Computed values

compound	symmetry	functional	remark	energy of mixing ΔE_mix (reference states: HfTiNi and HfTiPd, both in space group Pnma) [meV per atom]
Hf4Ti4NiPd3	Pm	HSE06	doubtful: it includes the strain energy of another functional's geometry	2.615
Hf₂Ti₂NiPd	Pmn2₁	vdW-DF-cx	doubtful: it includes the strain energy of another functional's geometry	6.363